Computed values

According to WC, CsBr [#160] has a calculated smallest direct gap of 4.138 eV. Experiment gives CsBr (CsCl type, Pm-3m) a band gap of 7.3 eV (mostly low-temperature values).